We ran PBE0-D3(BJ)//ωB97X-D3(BJ) on the gas-phase dissociation Ti(OtBu) → Ti + OtBu (remark: not checked against measurements; a ground state's spin is unsure) and found that its dissociation energy at 0 K is 4.05 eV. We ran CCSD(T)//ωB97X-D3(BJ) on cleavage of the Ta(SH)2–SH bond in gas-phase Ta(SH)3 (remark: not checked against measurements; a ground state's spin is unsure; the neutral has a lower form) and found that its dissociation energy at 0 K is 3.87 eV. We ran ωB97M-V//ωB97X-D3(BJ) on the gas-phase dissociation i-C3F7CN → CF3CF(CF2)CN + F (parent molecule: heptafluoroisobutyronitrile) (remark: not checked against measurements) and found that its dissociation energy at 0 K is 5.31 eV. When cleavage of the AsH2–CF3 bond in gas-phase AsH2(CF3) is calculated with r2SCAN-D4//ωB97X-D3(BJ) (remark: not checked against measurements), the dissociation energy at 0 K is 2.53 eV. When the gas-phase dissociation AlMe2(NiPr2) → AlMe2 + NiPr2 is calculated with r2SCAN-D4//ωB97X-D3(BJ) (remark: not checked against measurements), the dissociation energy at 0 K is 3.67 eV. We ran ωB97M-V//ωB97X-D3(BJ) on the gas-phase dissociation GeCl3(acac) → GeCl3 + acac (acac: acetylacetonato) (remark: not checked against measurements) and found that its dissociation energy at 0 K is 2.97 eV. We ran CCSD(T)//ωB97X-D3(BJ) on cleavage of the IrOCl–O bond in gas-phase IrO2Cl (remark: not checked against measurements; some of this molecule's thresholds have a large triples correction; spin-contaminated) and found that its dissociation energy at 0 K is 4.84 eV. We ran ωB97M-V//ωB97X-D3(BJ) on the gas-phase dissociation MoCp(OMe) → MoCp + OCH3 (remark: not checked against measurements) and found that its dissociation energy at 0 K is 4.84 eV. We ran B2GP-PLYP-D3(BJ)//ωB97X-D3(BJ) on cleavage of the GaCl2–NH3 bond in gas-phase GaCl2(NH3) (remark: not checked against measurements) and found that its dissociation energy at 0 K is 0.93 eV. We ran PBE0-D3(BJ)//ωB97X-D3(BJ) on cleavage of the ZrCl2I–Cl bond in gas-phase ZrCl3I (remark: not checked against measurements) and found that its dissociation energy at 0 K is 4.85 eV. When the gas-phase dissociation TaCl5(NCMe) → TaCl5 + MeCN (NCMe: acetonitrile) is calculated with ωB97M-V//ωB97X-D3(BJ) (remark: not checked against measurements), the dissociation energy at 0 K is 0.86 eV. We ran ωB97M-V//ωB97X-D3(BJ) on the gas-phase dissociation HfF2(NMe2)2 → HfF2(NMe2) + NMe2 (remark: not checked against measurements) and found that its dissociation energy at 0 K is 4.04 eV. We ran PBE0-D3(BJ)//ωB97X-D3(BJ) on cleavage of the SiF(OH)2–OH bond in gas-phase SiF(OH)3 (remark: not checked against measurements) and found that its dissociation energy at 0 K is 5.64 eV. We ran r2SCAN-D4//ωB97X-D3(BJ) on the gas-phase dissociation TiCl3(OtBu) → TiCl3 + OtBu (remark: not checked against measurements) and found that its dissociation energy at 0 K is 4.36 eV. We ran B2GP-PLYP-D3(BJ)//ωB97X-D3(BJ) on the gas-phase dissociation Hf(CH2Ph)Cl3 → HfCl3 + CH2Ph (remark: not checked against measurements; spin-contaminated) and found that its dissociation energy at 0 K is 3.27 eV. When the gas-phase dissociation Hf(MeCp)2 → Hf(MeCp) + MeCp is calculated with ωB97M-V//ωB97X-D3(BJ) (remark: not checked against measurements; a ground state's spin is unsure), the dissociation energy at 0 K is 4.45 eV. When the gas-phase dissociation HfCp2H2 → HfCpH2 + Cp is calculated with B2GP-PLYP-D3(BJ)//ωB97X-D3(BJ) (remark: not checked against measurements), the dissociation energy at 0 K is 5.08 eV. We ran r2SCAN-D4//ωB97X-D3(BJ) on cleavage of the C2F3–CF2 bond in gas-phase CF2CFCF2 (parent molecule: pentafluoroallyl radical) (remark: not checked against measurements) and found that its dissociation energy at 0 K is 3.53 eV. We ran PBE0-D3(BJ)//ωB97X-D3(BJ) on cleavage of the GaCl–I bond in gas-phase GaClI (remark: not checked against measurements) and found that its dissociation energy at 0 K is 1.04 eV. When the gas-phase dissociation HfCp(NMe2)2 → HfCp(NMe2) + NMe2 is calculated with PBE0-D3(BJ)//ωB97X-D3(BJ) (remark: not checked against measurements), the dissociation energy at 0 K is 3.90 eV. When the gas-phase dissociation SiO(OH)2 → SiO(OH) + OH is calculated with B2GP-PLYP-D3(BJ)//ωB97X-D3(BJ) (remark: not checked against measurements), the dissociation energy at 0 K is 5.35 eV. We ran CCSD(T)//ωB97X-D3(BJ) on cleavage of the CFCl–I bond in gas-phase CFClI (remark: not checked against measurements) and found that its dissociation energy at 0 K is 1.15 eV. We ran PBE0-D3(BJ)//ωB97X-D3(BJ) on cleavage of the TaCl3(O2CH)–Cl bond in gas-phase TaCl4(O2CH) (remark: not checked against measurements) and found that its dissociation energy at 0 K is 3.82 eV. When the gas-phase dissociation AlCl2(SH) → AlCl(SH) + Cl is calculated with r2SCAN-D4//ωB97X-D3(BJ) (remark: not checked against measurements), the dissociation energy at 0 K is 4.89 eV.